Calculated properties

* amorphous InGaZnO4 (cooled at 3 K/ps), O atom (neighbours Ga at 2.02 Å (which has 5 O), In at 2.12 Å (5 O), In at 2.18 Å (6 O), Zn at 2.20 Å (5 O)), defect-free, quenched sample 3, 1 eV broadening, energy scale calibrated to ZnO's measured peak: LAK with a full core hole on r2SCAN geometries (remark: not checked against measurements; a learned potential made the glass) oxygen K-edge photoabsorption cross section at peak 1 of 3 0.97 Mb, O K-edge absorption cross section at the 2nd of 3 peaks 0.81 Mb, σ_abs at the 3rd of 3 O K-edge peaks 0.83 Mb
* a-InGaZnO (In:Ga:Zn = 1:1:2), O atom (neighbours Zn at 1.92 Å (which has 4 O), Zn at 1.97 Å (6 O), In at 2.12 Å (5 O), Ga at 2.17 Å (6 O); 2.95 Å from the defect) at an O vacancy (charge 0; the missing O was bonded to 1 In, 1 Ga and 2 Zn; nearest metals Zn at 1.8 Å, Ga at 2.1 Å, In at 2.5 Å, Zn at 2.6 Å and Zn at 2.9 Å), 1 eV broadening, energies calibrated against the measured ZnO peak: LAK with a full core hole on r2SCAN geometries (remark: not checked against measurements; a learned potential made the glass) oxygen K-edge photoabsorption cross section at peak 1 of 3 1.15 Mb, O K-edge absorption cross section at the 2nd of 3 peaks 0.73 Mb, σ_abs at the 3rd of 3 O K-edge peaks 0.46 Mb
* a-InGaZnO (In:Ga:Zn = 2:1:1), O atom (neighbours Ga at 1.83 Å (which has 4 O), Zn at 1.92 Å (4 O), In at 2.17 Å (5 O), In at 2.63 Å (6 O); 2.9 Å from the defect) at an O vacancy (charge +2; the missing O was bonded to 2 In and 1 Ga; nearest metals In at 2.3 Å, Ga at 2.4 Å, In at 2.4 Å, In at 2.7 Å and Ga at 3.5 Å), 1 eV broadening, energies calibrated against the measured ZnO peak: LAK with a full core hole on r2SCAN geometries (remark: not checked against measurements; a learned potential made the glass; includes a lasting rearrangement of the glass) oxygen K-edge photoabsorption cross section at peak 1 of 3 0.90 Mb, O K-edge absorption cross section at the 2nd of 3 peaks 0.91 Mb, σ_abs at the 3rd of 3 O K-edge peaks 0.51 Mb
* amorphous In-Ga oxide (In:Ga = 3:1), O atom (of a hydroxyl; neighbours In at 2.18 Å (which has 5 O), In at 2.25 Å (5 O), In at 2.29 Å (6 O); H at 1.007 Å; 1.01 Å from the defect) at interstitial H (charge +1; as a hydroxyl; nearest metals In at 2.5 Å, In at 2.7 Å, In at 2.7 Å, Ga at 2.8 Å and Ga at 2.9 Å), 1 eV broadening, energy scale calibrated to ZnO's measured peak: LAK with a full core hole on r2SCAN geometries (remark: not checked against measurements; a learned potential made the glass; includes a lasting rearrangement of the glass) oxygen K-edge photoabsorption cross section at peak 1 of 2 1.23 Mb, O K-edge absorption cross section at the 2nd of 2 peaks 0.88 Mb
* a-InGaZnO (In:Ga:Zn = 2:2:1), O atom (of a hydroxyl; neighbours Ga at 1.89 Å (which has 4 O), In at 2.17 Å (6 O); H at 0.994 Å; 0.99 Å from the defect) at interstitial H (charge +1; as a hydroxyl; nearest metals Ga at 2.4 Å, In at 2.5 Å, Ga at 2.7 Å, Ga at 2.8 Å and In at 3.2 Å), 1 eV broadening, energies calibrated against the measured ZnO peak: r2SCAN with a full core hole (remark: not checked against measurements; a learned potential made the glass) height of the only peak in the O K-edge absorption cross-section 1.50 Mb
* a-InGaZnO (In:Ga:Zn = 4:1:1), O atom (neighbours Zn at 1.93 Å (which has 4 O), Zn at 1.94 Å (4 O), In at 2.08 Å (5 O), In at 2.37 Å (6 O)), sample 1, generated by quenching, no defect introduced, smeared by 1 eV, energy axis anchored to the peak position measured for ZnO: r2SCAN with half a core hole (remark: not checked against measurements; a learned potential made the glass) oxygen K-edge photoabsorption cross section at peak 1 of 2 1.04 Mb, O K-edge absorption cross section at the 2nd of 2 peaks 1.21 Mb
* a-InGaZnO (In:Ga:Zn = 5:1:6), O atom (neighbours Ga at 1.92 Å (which has 4 O), Zn at 2.16 Å (4 O), In at 2.20 Å (5 O), In at 2.25 Å (5 O)), sample 2, generated by quenching, no defect introduced, smeared by 1 eV, energy axis anchored to the peak position measured for ZnO: r2SCAN with half a core hole (remark: not checked against measurements; a learned potential made the glass) oxygen K-edge photoabsorption cross section at peak 1 of 2 1.18 Mb, O K-edge absorption cross section at the 2nd of 2 peaks 1.14 Mb
* amorphous InZnO_x (In/Zn = 1/3), O atom (neighbours Zn at 1.84 Å (which has 3 O), Zn at 1.92 Å (4 O), Zn at 2.01 Å (4 O), Zn at 2.12 Å (5 O); 2.83 Å from the defect) at an O vacancy (charge +2; the missing O was bonded to 2 In and 1 Zn; nearest metals In at 2.3 Å, Zn at 2.3 Å, In at 2.7 Å, Zn at 2.8 Å and Zn at 2.9 Å), 1 eV broadening, energies calibrated against the measured ZnO peak: r2SCAN with a full core hole (remark: not checked against measurements; a learned potential made the glass) oxygen K-edge photoabsorption cross section at peak 1 of 4 1.00 Mb, O K-edge absorption cross section at the 2nd of 4 peaks 0.90 Mb, σ_abs at the 3rd of 4 O K-edge peaks 0.79 Mb, oxygen K-edge X-ray absorption cross section at peak 4 of 4 0.52 Mb
* a-InGaZnO (In:Ga:Zn = 1:2:1), O atom (neighbours Zn at 1.87 Å (which has 3 O), Ga at 1.88 Å (5 O), Zn at 2.09 Å (4 O), In at 2.36 Å (6 O); 2.41 Å from the defect) at an O vacancy (charge +2; the missing O was bonded to 1 Ga and 3 Zn; nearest metals Zn at 2.2 Å, Zn at 2.4 Å, Ga at 2.7 Å, Zn at 2.9 Å and In at 3.5 Å), 1 eV broadening, energies calibrated against the measured ZnO peak: LAK with a full core hole on r2SCAN geometries (remark: not checked against measurements; a learned potential made the glass) oxygen K-edge photoabsorption cross section at peak 1 of 3 1.08 Mb, O K-edge absorption cross section at the 2nd of 3 peaks 0.68 Mb, σ_abs at the 3rd of 3 O K-edge peaks 0.49 Mb
* a-InGaZnO (In:Ga:Zn = 3:1:2), mean spectrum of 8 random O atoms, sample 1, generated by quenching, no defect introduced, smeared by 1 eV, energy axis anchored to the peak position measured for ZnO: r2SCAN with a full core hole (remark: not checked against measurements; a learned potential made the glass) oxygen K-edge photoabsorption cross section at peak 1 of 2 0.92 Mb, O K-edge absorption cross section at the 2nd of 2 peaks 0.72 Mb
* a-InGaZnO (In:Ga:Zn = 1:3:6), O atom (neighbours Ga at 1.86 Å (which has 4 O), Ga at 1.98 Å (4 O), Zn at 2.06 Å (4 O), Zn at 2.08 Å (4 O); 3.01 Å from the defect) at an O vacancy (charge 0; the missing O was bonded to 2 Ga and 1 Zn; nearest metals Ga at 1.3 Å, Ga at 1.7 Å, Zn at 2.3 Å, Ga at 3.1 Å and Zn at 3.1 Å), 1 eV broadening, energies calibrated against the measured ZnO peak: r2SCAN with half a core hole (remark: not checked against measurements; a learned potential made the glass) oxygen K-edge photoabsorption cross section at peak 1 of 3 1.17 Mb, O K-edge absorption cross section at the 2nd of 3 peaks 1.22 Mb, σ_abs at the 3rd of 3 O K-edge peaks 1.32 Mb
* a-InGaZnO (In:Ga:Zn = 1:1:4), O atom (neighbours Ga at 1.85 Å (which has 4 O), Zn at 1.99 Å (4 O), Zn at 2.06 Å (4 O), Zn at 2.40 Å (4 O); 2.82 Å from the defect) at an O vacancy (charge 0; the missing O was bonded to 2 Ga and 1 Zn; nearest metals Ga at 1.4 Å, Ga at 1.6 Å, Zn at 1.7 Å, Ga at 3.1 Å and Ga at 3.5 Å), 1 eV broadening, energies calibrated against the measured ZnO peak: r2SCAN with a full core hole (remark: not checked against measurements; a learned potential made the glass) oxygen K-edge photoabsorption cross section at peak 1 of 4 1.10 Mb, O K-edge absorption cross section at the 2nd of 4 peaks 0.96 Mb, σ_abs at the 3rd of 4 O K-edge peaks 0.48 Mb, oxygen K-edge X-ray absorption cross section at peak 4 of 4 0.45 Mb
* a-InGaZnO (In:Ga:Zn = 10:1:1), O atom (neighbours In at 2.06 Å (which has 5 O), In at 2.08 Å (6 O), In at 2.18 Å (5 O)), sample 3, generated by quenching, no defect introduced, smeared by 1 eV, energy axis anchored to the peak position measured for ZnO: LAK with a full core hole on r2SCAN geometries (remark: not checked against measurements; a learned potential made the glass) oxygen K-edge photoabsorption cross section at peak 1 of 4 0.92 Mb, O K-edge absorption cross section at the 2nd of 4 peaks 0.83 Mb, σ_abs at the 3rd of 4 O K-edge peaks 0.42 Mb, oxygen K-edge X-ray absorption cross section at peak 4 of 4 0.41 Mb
* amorphous InGaO_x (In/Ga = 1/1), O atom (neighbours Ga at 1.84 Å (which has 4 O), Ga at 1.92 Å (4 O), In at 2.09 Å (5 O); 2.4 Å from the defect) at an O vacancy (charge +2; the missing O was bonded to 2 In and 1 Ga; nearest metals In at 2.2 Å, In at 2.2 Å, Ga at 2.3 Å, Ga at 3.5 Å and Ga at 3.5 Å), 1 eV broadening, energies calibrated against the measured ZnO peak: LAK with a full core hole on r2SCAN geometries (remark: not checked against measurements; a learned potential made the glass) oxygen K-edge photoabsorption cross section at peak 1 of 3 1.00 Mb, O K-edge absorption cross section at the 2nd of 3 peaks 0.85 Mb, σ_abs at the 3rd of 3 O K-edge peaks 0.72 Mb
* amorphous form of Ga2O3, O atom (neighbours Ga at 1.85 Å (which has 4 O), Ga at 1.85 Å (4 O), Ga at 2.25 Å (5 O)), sample 1, generated by quenching, no defect introduced, smeared by 1 eV, energy axis anchored to the peak position measured for ZnO: LAK with a full core hole on r2SCAN geometries (remark: not checked against measurements; a learned potential made the glass) oxygen K-edge photoabsorption cross section at peak 1 of 3 1.15 Mb, O K-edge absorption cross section at the 2nd of 3 peaks 0.86 Mb, σ_abs at the 3rd of 3 O K-edge peaks 0.35 Mb
* amorphous In-Ga-Zn oxide (In:Ga:Zn = 1:3:2), O atom (neighbours Ga at 1.81 Å (which has 4 O), In at 2.11 Å (5 O), In at 2.24 Å (6 O)), defect-free, quenched sample 4, 1 eV broadening, energy scale calibrated to ZnO's measured peak: r2SCAN with a full core hole (remark: not checked against measurements; a learned potential made the glass) oxygen K-edge photoabsorption cross section at peak 1 of 4 1.05 Mb, O K-edge absorption cross section at the 2nd of 4 peaks 0.68 Mb, σ_abs at the 3rd of 4 O K-edge peaks 0.72 Mb, oxygen K-edge X-ray absorption cross section at peak 4 of 4 0.44 Mb